Simulation summary

transgranular (lattice) diffusion of N in fcc Ag / r2SCAN meta-GGA (remark: this method missed its lab check) / substitutional nitrogen energy relative to the most stable nitrogen state there: 0.69 eV / energy of the N interstitial relative to the lowest-energy N configuration there: 0.00 eV
second transition state in the aqueous oxidation of the Si-H bond of SiH2(SiH3)-H (a cluster model of silicon) by H2O2 with HF, 3 further explicit waters, etchant at 1 mol/L, its parts already together, multistep oxidation; at this point: H-O forms, Si-H breaks, O-O breaks and H transfer / B3LYP-D4/C-PCM / internuclear distance of the scissile Si–H bond to the leaving group: 1.632 Å / imaginary frequency magnitude: 577 cm^-1
Ru(0001) + 1/4 ML O (hcp hollows, 2×2), band of the wag of CH2 bonded to C and two Ru (mixed with the rock of CH3 bonded to C; one mode per cell) at the reacting site after the step ZnEt2 → ZnEt* + Et*, 1.0 nm² supercell / rev-vdW-DF2 (remark: such values missed their lab check in r2SCAN+rVV10; the product may have lower forms) / ν̃_harm: 1116 cm^-1
ferroelectric orthorhombic (Pca2_1) Hf$_{0.5}$Zr$_{0.5}$O$_{2}$(111) sandwiched between short-circuited Ir(111) electrodes, 6 cation planes thick, ordered alloy, fcc Ir strained to fit the film, abrupt single-domain model, polarization counted from cubic fluorite, with 1/2 O removed and 1/2 N added for each outermost cation at its top interface, polarized away from the top interface / HSE06 band edges on the r2SCAN+rVV10 line-up (remark: this method missed its lab check) / conduction-band offset from the electrode Fermi level (P away from the interface): 2.42 eV / n-type SBH (polarization into the interface): 2.71 eV / hole Schottky barrier height with polarization pointing away from the interface: 3.33 eV / depth of the valence-band maximum below the electrode Fermi level (P toward the interface): 3.04 eV